Cu5AlP (P4/mmm), neutral H interstitial, 28-atom cell
functional: DFT-r2SCAN
maximum host-atom displacement Δr_max: 0.093 Å

HfPdIn (P31m, No. 157), Pb-on-In substitution (PbIn), 1-in-9 replacement
functional: rev-vdW-DF2
remark: doubtful: it includes the strain energy of another functional's geometry
substitution energy E_sub: 1.05 eV

PdAuSnSb, (112̄0)-oriented film, thickness ≈ 8 Å
functional: DFT-HSE06
vacuum work function: 4.69 eV

Zr₃TiWSi₃ (P6̄c2, No. 188), Sc-on-Ti substitution (ScTi), 1-in-4 replacement
functional: PET-MAD-S 1.6 (machine-learned potential)
substitution energy E_sub: 0.52 eV

Hf₂PSe₂ (C2/m, No. 12)
functional: OFR2
theoretical bandgap energy: 0.00 eV

CoNi₄ (I4/m, No. 87), (001) surface plane, slab thickness = 5.2 Å
functional: DFT-PBEsol
DOS within ~0.2 eV of E_F: 1.418 states/eV per atom
spin polarization ratio near the Fermi energy: -72.25 %
highest spin moment of any atom: 1.970 μ_B

Sr2AgCu3Sb4 (P-4m2), neutral Cu-on-Sb antisite (site 3 of 3), 40-atom cell, from the pure elements
functional: PET-MAD-S 1.6 (machine-learned potential)
defect formation energy: 1.93 eV

HfTiSnS₆ (P3m1, No. 156), neutral S-site vacancy (VS) (site 1 of 6), calculated in a cell of 36 atoms
functional: r2SCAN+D3(BJ)
average outward movement of the atoms coordinating the defect site: -0.049 Å
maximum host-atom displacement Δr_max: 0.127 Å

ordered AlP₀.₅As₀.₅ (R3̄m, No. 166), Sb-on-As substitution (SbAs), x_Sb = 5.56%
functional: DFT-PBEsol
DOS within ~0.4 eV of E_F: 0.298 states/eV per atom

Nb₂AlC MAX phase (P6₃/mmc, No. 194), Pd-on-Nb substitution (PdNb), 1-in-16 replacement
functional: DFT-PBEsol
DOS within ~0.4 eV of E_F: 0.393 states/eV per atom

RuCu3Al4 (P4/mmm), In substituting for Al, 1 in 16
functional: DFT-PBEsol
DOS within ~0.4 eV of E_F: 0.344 states/eV per atom

Ti2VSn (P4/mmm), (110) surface, 4.7 Å film
functional: DFT-PBEsol
nearest-neighbor distance averaged over all atoms: 2.556 Å
geometric slab thickness excluding atomic radii: 3.276 Å
minimum distance between any two atoms: 2.455 Å

Pb₃Sn₂Se₅, (010)-oriented film, slab thickness ca. 9 Å, Miller indices {100} referred to the underlying cubic lattice
functional: HSE12+SOC
ionization energy: 4.45 eV

MoReS2Te2 (P3m1)
functional: r2SCAN+D3(BJ)
DOS within ~0.4 eV of E_F: 0.468 states/eV per atom

In5Ga3TeSe7 (P3m1), neutral Se vacancy (site 7 of 7), 48-atom cell, from the pure elements
functional: DFT (LDA)
remark: doubtful: it includes the strain energy of another functional's geometry
defect formation energy: 3.25 eV

CuBiSF₂ (Cmcm, No. 63)
functional: DFT-PBEsol
formation energy: -1.33 eV per atom

MnNiV₂O₇ (C2, No. 5)
functional: PBEsol+U
remark: not the ground state; doubtful: it includes the strain energy of another functional's geometry
E_mix (ref. Ni₂V₂O₇ and Mn₂V₂O₇, both C2/m): -1.439 meV/atom

TiPtNiZn (I-4m2), Hf substituting for Ti, 1 in 8
functional: HSEsol
DOS within ~0.4 eV of E_F: 0.228 states/eV per atom

EuAl₂Ge₂ (P3̄m1, No. 164), neutral Al-on-Eu antisite defect (AlEu), relative to the pure elements, supercell of 30 atoms
functional: DFT-PBEsol
defect formation energy: 3.28 eV

Sr₄SnS₅ (I4/m, No. 87)
functional: DFT-r2SCAN
formation energy: -2.05 eV per atom

RbAu₂AsS₄ (I222, No. 23)
functional: DFT-PBEsol
volume per atom: 26.3 Å³ per atom

MgCdZn₄O₆ (Pm, No. 6), Li-on-Mg substitution (LiMg), 1-in-4 replacement
functional: DFT-r2SCAN
substitution energy E_sub: 3.24 eV

Ni₆In₂C (P4/mmm, No. 123), Ge-on-C substitution (GeC), 1-in-4 replacement
functional: DFT-PBEsol
DOS within ~0.4 eV of E_F: 0.722 states/eV per atom

FrLiHgSe₂ (I4̄m2, No. 119)
functional: PET-MAD-S 1.6 (machine-learned potential)
K_0: 25 GPa